compound; symmetry; system; method; remark; displacement threshold energy Ed for creating a stable defect of any kind [eV]; Ed (Frenkel defect, not necessarily of the primary knock-on atom) [eV]
cubic magnesium oxide MgO; Fm-3m, cubic; oxygen recoil atom, [-0.38 0.53 1] recoil in a 184-atom cell at 0 K, 6-fold Mg coordination, launched 33° from the vector to a bonded neighbour, initial line of flight passing 1.1 Å from the Mg atom 1.8 Å ahead; r2SCAN molecular dynamics; this method missed its lab check in oxides; 34.2; 34.2